- CCHCHCHCO on Pt(111): rev-vdW-DF2 (remark: this method missed its lab check) formation energy (against CH4(g), H2O(g) and H2(g)) 5.43 eV
- adsorbed Al atom on fcc-Al(110), bulk-truncated surface: PBEsol (remark: not checked against measurements; this ideal face wouldn't be stable in equilibrium) formation energy (against the bulk) 0.07 eV
- CF2 adsorbed on Mo(110): r2SCAN+rVV10//rev-vdW-DF2 (remark: the same calculation in rev-vdW-DF2 missed its lab check; some starts fell apart, so it may be short-lived) formation energy (against HF(g), CH4(g) and H2(g)) 2.20 eV
- SiH2OCH(CH3)2 adsorbed on Si/Ti-terminated C54-TiSi2(131) (axes a < b < c): optB88-vdW//rev-vdW-DF2 (remark: the same calculation in rev-vdW-DF2 missed its lab check) formation energy (against CH4(g), H2O(g), SiH4(g) and H2(g)) -0.79 eV
- +2 charge state of the peroxide created when holes self-trap in amorphous 2:1:3 In-Ga-Zn oxide, on atoms within a few Å of an O site at the top of the valence band, originally bonded to Zn at 1.89 Å, Zn at 1.92 Å, Zn at 1.96 Å, In at 2.11 Å, Fermi level at the conduction band minimum, against the perfect film: HSE06 (remark: a learned potential made the glass; not checked against measurements, and a related check on crystals missed; one site in one model) formation energy (charge +2) 2.44 eV
- H adsorbed on the Ni/Si-terminated (111) surface of NiSi with 10.4 preadsorbed O atoms per nm², A = 1.16 nm²: RPBE//rev-vdW-DF2 (remark: the same calculation in rev-vdW-DF2 missed its lab check on clean surfaces; the surface itself rearranges; the layer rearranges into a lower form than its reference; the layer has a lower arrangement that the search missed; the search may have missed a lower arrangement of the layer; may include a further rebuilding of the surface) formation energy (against H2(g)) -0.17 eV, change in adsorption energy from the clean surface (positive if weaker) 0.36 eV
- N adsorbed atomically on IrSi(011) with Si termination (axes b < a < c): rev-vdW-DF2 (remark: this method missed its lab check) formation energy (against NH3(g) and H2(g)) 1.55 eV
- interstitial H near the SiO2/Si0.75Ge0.25(001) interface, with the Si0.75Ge0.25 strained to Si, 1.0 Å into the Si0.75Ge0.25 from interface 2, bonded to 1 O at charge +1, bonded to 1 Si at charge -1, Fermi level at the VBM of Si0.75Ge0.25, against H2 molecules: r2SCAN (remark: one site in one model; its depth differs with its charge; not checked against measurements) formation energy (charge +1) 0.92 eV, formation energy (charge -1) 1.68 eV
- CH3C(C)CHC(CH3)CH2O on Ru(10-11): RPBE//rev-vdW-DF2 (remark: the same calculation in rev-vdW-DF2 missed its lab check) formation energy (against CH4(g), H2O(g) and H2(g)) 7.63 eV
- SiH2OCH(CH2N(CH3)2)(CH3) adsorbate on the Ni(111) slab: r2SCAN+rVV10//rev-vdW-DF2 (remark: the same calculation in rev-vdW-DF2 missed its lab check) formation energy (against CH4(g), NH3(g), H2O(g), SiH4(g) and H2(g)) 1.71 eV
- SiH3SiH2SiH2* on Si-terminated Mo5Si3(110): optB88-vdW//rev-vdW-DF2 (remark: the same calculation in rev-vdW-DF2 missed its lab check; a bond is so stretched that an adsorbate may be little more than its pieces; some starts fell apart, so it may be short-lived) formation energy (against SiH4(g) and H2(g)) -1.37 eV
- MoP (P-6m2), neutral P vacancy, rich limits set by the pure elements or spontaneous vacancies, ignoring other compounds: PBEsol on r2SCAN geometries (remark: not checked against measurements) formation energy (Mo-rich) 1.69 eV, formation energy (P-rich) 3.21 eV
- CH3N(CH)CH2/δ-Ni2Si(100) (Ni-terminated, axes b < a < c): RPBE//rev-vdW-DF2 (remark: the same calculation in rev-vdW-DF2 missed its lab check) formation energy (against CH4(g), NH3(g) and H2(g)) 4.30 eV
- one added water molecule (whole or as two hydroxyls) in amorphous In-Ga oxide (In:Ga = 1:2), at a site beside a void where it rests at charge 0 as two hydroxyls, with O bonded to Ga at 1.97 Å, In at 2.20 Å, In at 2.64 Å, and O bonded to Ga at 1.90 Å, Ga at 1.97 Å, Fermi level at the conduction band minimum, against water vapour: r2SCAN (remark: a learned potential made the glass; not checked against measurements, and a related check on crystals missed; without dispersion; one site in one model) formation energy (charge 0) -1.12 eV
- cyclopentadienyl complex [AlCp(N(CH3)2)2] on the (Al,Sc)-terminated Al3Sc(111) facet: optB88-vdW//rev-vdW-DF2 (remark: the same calculation in rev-vdW-DF2 missed its lab check) formation energy (against Al(N(CH3)2)2Cp(g)) -2.26 eV, formation energy (against Al(s), CH4(g), NH3(g) and H2(g)) 6.66 eV
- CH2CHCHCHO on Rh(211): r2SCAN+rVV10//rev-vdW-DF2 (remark: the same calculation in rev-vdW-DF2 missed its lab check; the slab's lower magnetic state isn't used) formation energy (against CH4(g), H2O(g) and H2(g)) 2.81 eV
- Ti(N(CH3)2)3 adsorbed on N/Ti-terminated TiN(100): rev-vdW-DF2 (remark: this method missed its lab check) formation energy (against Ti(s), CH4(g), NH3(g) and H2(g)) 2.24 eV
- an interstitial N2 molecule in amorphous In-Ga-Zn oxide (In:Ga:Zn = 10:1:1), at a site beside a void where it rests at charge 0 as an N2 molecule, with N bonded to In at 2.64 Å, and N bonded to In at 2.47 Å, Fermi level at the conduction band minimum, against N2 gas: DD-PBE0 (remark: a learned potential made the glass; not checked against measurements; without dispersion; one site in one model; includes a lasting rearrangement of the glass) formation energy (charge 0) 1.73 eV
- single H2O inserted into amorphous In-Ga-Zn oxide (2:1:2 cation ratio) as an intact molecule or an OH pair, at a site beside a void where it rests at charge 0 as a whole molecule, with O bonded to Zn at 2.07 Å, Fermi level at the conduction band minimum, against water vapour: HISS (remark: a learned potential made the glass; not checked against measurements, and a related check on crystals missed; without dispersion; one site in one model) formation energy (charge 0) -0.50 eV
- Al(CH3)Cp adsorbed on Al/Rh-terminated RhAl(110): RPBE//rev-vdW-DF2 (remark: the same calculation in rev-vdW-DF2 missed its lab check) formation energy (against Al(s), CH4(g) and H2(g)) 6.05 eV
- Al(CH3CH(CH2)CH3)I adsorbed on Al-terminated Al3Ti(110): RPBE//rev-vdW-DF2 (remark: the same calculation in rev-vdW-DF2 missed its lab check; some starts fell apart, so it may be short-lived) formation energy (against Al(s), CH4(g), HI(g) and H2(g)) 1.50 eV
- oxygen vacancy near the a-SiO2/a-InGaZnO4 interface, 6.4 Å from interface 1 in a-InGaZnO4, coordinated by 1 Ga, 1 In and 1 Zn, EF at the a-InGaZnO4 VBM, chemical potential referenced to O2 molecules: HISS (remark: one site in one model; a nearby site is lower; a lower state of another sort isn't counted; a lower structure may be missing; not checked against measurements) formation energy (charge +2) -2.30 eV
- oxygen vacancy near the a-HfO2/a-Al2O3 interface, at a depth of 0.5 Å in amorphous HfO2 from interface 2, with 1 Al and 3 Hf nearest neighbors, EF = E_VBM of a-HfO2, relative to molecular O2: r2SCAN (remark: one site in one model; not checked against measurements) formation energy (charge +1) 3.60 eV, formation energy (charge 0) 6.33 eV, formation energy (charge -1) 10.24 eV
- F on O's site in amorphous InGaZnO4 of low density (5.24 g/cm³), at an O site originally bonded to Zn at 1.86 Å, Zn at 1.89 Å, In at 2.05 Å, Fermi level at the conduction band minimum, against ½F2 and ½O2: HSE06 (relaxed in HSE06) (remark: a learned potential made the glass; not checked against measurements; one site in one model; includes a lasting rearrangement of the glass) formation energy (charge -1) 0.26 eV